DFT results

optB88-vdW//rev-vdW-DF2 run on SiHI₂–H bond-breaking step SiH₂I₂* → SiHI₂* + H* on Si-terminated t-MoSi₂(112) with 9.7 CO nm⁻² preadsorbed, surface cell area 1.24 nm² (remark: the same calculation in rev-vdW-DF2 missed its lab check on clean surfaces' barriers; the layer has a lower arrangement that the search missed; the surface itself rearranges; counts from the reactant's rearranged layer; the top may be too high, as its layer is in a higher form than the reactant's; may include a further rebuilding of the surface; the clean surface was searched harder than the layer; it binds differently on the clean surface) finished: energy of the transition state less that on the clean surface, both relative to the gas = 3.42 eV
transition-state theory with Eckart tunneling on PBE0-D3(BJ)//ωB97X-D3(BJ) run on homogeneous gas-phase protolytic reaction between InClI₂ and HI producing InI₃ and HCl (remark: the same calculation in ωB97M-V missed its lab check on rates; overstated, as the saddle lies below the reactants) finished: log10 of the rate constant in cm³ molecule⁻¹ s⁻¹ (100 °C, high-pressure limit) = -10.6, log10 of the rate constant in cm³ molecule⁻¹ s⁻¹ (200 °C, high-pressure limit) = -11.2, log10 of the rate constant in cm³ molecule⁻¹ s⁻¹ (300 °C, high-pressure limit) = -11.6, log10 of the rate constant in cm³ molecule⁻¹ s⁻¹ (400 °C, high-pressure limit) = -11.9
r2SCAN + Kubo-Greenwood on PBEsol geometries run on zirconium trialuminide in Pm-3m, atomic site-swapping disorder, degree of long-range order η = 0.00, 1 for perfect order, 0 for a random alloy, no lattice vibrations, isotropic average (remark: not checked against measurements; the lattice partly rebuilt itself on relaxing; a cell changed shape, which a film might not allow) finished: residual resistivity = 152 μΩ cm
harmonic transition-state theory on rev-vdW-DF2 run on MoO₂Br₂* dissociation to MoOBr₂* + O* on Si/Mo(321) with 5.4 Si atoms/nm², surface cell area 1.11 nm² (remark: this method missed its lab check on clean surfaces' barriers; it may split as it lands; may be too fast, as any rise to the separated fragments isn't counted) finished: log10 of the forward rate constant in s⁻¹ (200 °C) = 9.1, log10 of the forward rate constant in s⁻¹ (300 °C) = 9.7, log10 of the forward rate constant in s⁻¹ (400 °C) = 10.2
LAK on r2SCAN geometries run on amorphous Ga-Zn-O with Ga:Zn = 1:5, O atom (bonded to 1 Ga and 3 Zn; 2.66 Å from the defect) at an O vacancy holding two H (charge 0; as two H on metals; the missing O was bonded to 4 Zn; nearest metals Zn at 2.0 Å, Zn at 2.1 Å, Zn at 2.4 Å, Zn at 2.8 Å and Zn at 2.9 Å) (remark: such values missed their lab check; a learned potential made the glass; includes a lasting rearrangement of the glass) finished: quadrupole coupling C_Q of ¹⁷O = 2.62 MHz
HSE06 ΔSCF on r2SCAN geometries run on amorphous In-Zn-O with In:Zn = 1:3, In atom (with a share of the trapped electrons; neighbours O at 2.20, 2.25, 2.26, 2.27 and 2.38 Å; nearest metal Zn at 2.72 Å; 2.13 Å from the defect) at an O vacancy with one H 3.5 Å away (charge -1; as H on metal; the missing O was bonded to 1 In and 3 Zn; the metals nearest to the vacant site are Zn at 1.5 Å, Zn at 2.0 Å, Zn at 2.1 Å, In at 2.1 Å and In at 3.5 Å) (remark: not checked against measurements; a learned potential made the glass; it may ionize in a larger cell; metals trap two of the electrons, and in HSE06 such forms are almost never as stable as charge +1; without the cell's charged background, about 0.2 eV higher per unit of positive charge) finished: core-level In 3d binding-energy shift (relative to its element's mean in the defect-free film) = -0.43 eV
r²SCAN run on H at an interstitial site in amorphous In-La oxide (In:La = 5:1 at. ratio), charge state q = -1, hydrogen forming 1.79 and 2.11 Å bonds to In and a bond of 2.64 Å to La, with its nearest O at 2.34 Å (remark: a learned potential made the glass; this method's wavenumbers just missed their lab check) finished: highest harmonic wavenumber of H = 1594 cm-1, Bader charge of H = -0.43 e
r2SCAN+rVV10 with HSE06 band edges run on rhombohedral Bi2Te3 in R-3m, O on Te's site, on the 6c site with 3 Bi + 2 Te neighbours at a mean 3.36 Å, in the growth that favours it most, with chemical potentials relative to the elements of -1.87 eV for O and 0 eV for Te (remark: the defect may not keep this charge in a larger cell; not checked against measurements) finished: formation energy with Fermi level at valence band top (charge -1) = 2.26 eV, formation energy with Fermi level at valence band top (charge -2) = 3.32 eV
r²SCAN run on interstitial H in amorphous Sn-Zn oxide (Sn:Zn = 1:2), charge -1, with H bonded to Zn at 1.68 Å, Zn at 1.71 Å, Zn at 2.02 Å, and 2.42 Å from the nearest O (remark: a learned potential made the glass; this method's wavenumbers just missed their lab check) finished: highest harmonic wavenumber of H = 1414 cm-1, Bader charge of H = -0.40 e
optB88-vdW//rev-vdW-DF2 run on reaction Sc(Me-amd)Cp2(g) + 5/2 [AlI3]2(g) + 6 H2(g) → Al3Sc(s) + 2 AlCp(g) + CH3NCCH2(g) + HCN(g) + 15 HI(g), Me-amd: N,N'-dimethylacetamidinate (remark: this method missed its lab check, putting depositions too far uphill) finished: electronic reaction energy = 24.55 eV, reaction free energy with each gas at 1 bar (200 °C) = 16.69 eV, reaction free energy with each gas at 1 bar (300 °C) = 15.28 eV, reaction free energy with each gas at 1 bar (400 °C) = 13.88 eV
r²SCAN run on interstitial F at the coincidence interface of B20 CoSi(001) with TiN(001), A = 0.77 nm² per solute, coincidence lattice of 4:9 surface meshes, azimuthal rotation 0°, TiN strained by -2.4% and -2.4% (remark: this method missed its lab check; an idealized interface, with no sites tried inside the TiN; r2SCAN probably overstates its magnetism; may not be fully relaxed; the host has moments that may be an artifact; the interface was relaxed in a higher electronic state) finished: Rice-Wang change in the work of separation per solute atom (negative if embrittling) (solute on the CoSi fracture surface) = -1.83 eV, change in the work of separation per area (solute on the CoSi fracture surface) = -0.38 J/m²
rev-vdW-DF2 run on α-cristobalite SiO₂(101) surface with 4.9 single silanol groups per nm², band of the Hf-O stretch of O bonded to Al and Hf (mixed with the Al-O stretch of O bonded to Al and Hf; one mode per cell) at the reacting site after the step Al-O-H* + HfCl4 → Al-O-HfCl3* + HCl (earlier: AlMe3 monomer binds at O-H and loses Me as CH4, then H2O replaces the grafted group's Me with OH, releasing CH4 (twice)), cell area 1.6 nm² (remark: the product may have lower forms) finished: mean length of the stretching bonds = 1.880 Å
r2SCAN+rVV10 run on otherwise adsorbate-free InAs(110) surface, reaction SiH3* → SiH2* + H* (decomposition of an adsorbed fragment; the group's H moves to a surface In atom that is two bonds from its site, and its Si atom bonds to a surface As atom that is bonded to its site) at two bonded surface atoms (In-SiH3 and As-H), 1.57 nm² surface cell (remark: not checked against measurements) finished: reaction energy = 0.89 eV, reaction energy (to the product, at the best site found) = 0.70 eV
r2SCAN+rVV10 run on c(4×4)α reconstruction of clean GaAs(001), reaction AsH2C(CH3)3(g) → AsHC(CH3)3* + H* (dissociative adsorption; AsHC(CH3)3 goes to the Ga atom and H to the As atom) at the two atoms of one dimer (bare Ga and bare As), dimer in the middle position of its block, in-plane cell area 1.28 nm² (remark: not checked against measurements) finished: adsorption energy before reaction (negative if bound) = -1.14 eV, reaction energy (from the separated reactants to the product) = -0.89 eV
DD-PBE0 on HSE06 geometries run on HfZrO4 in Pc, Mn on Hf's site, polar orthorhombic phase, Hf and Zr in alternate (001) planes, charge 0, spin 3/2, about C1 symmetry, nucleus: Hf with 7 O at 2.02 to 2.37 Å, 3.43 Å from the atom with the most spin (remark: hardly checked against measurements for such a metal; the isotropic part lacks core polarization) finished: isotropic ¹⁷⁷Hf hyperfine coupling a = 2.01 MHz, axial ¹⁷⁷Hf hyperfine coupling b (A∥ = a + 2b) = 0.23 MHz
harmonic transition-state theory on RPBE//rev-vdW-DF2 run on SiH₃CH₃(ads) → SiH₂CH₃(ads) + H(ads) on Si-terminated CoSi₂(111), iPr-dad-precovered at 0.7 nm⁻², 1.49 nm² cell, iPr-dad: 1,4-diisopropyl-1,4-diazabutadiene (remark: any barrier to entering the layer is left out; DFT didn't follow the whole path; an earlier saddle may be higher) finished: log10 of the reaction probability per collision from the gas (300 °C, if the layer doesn't block it) = -7.5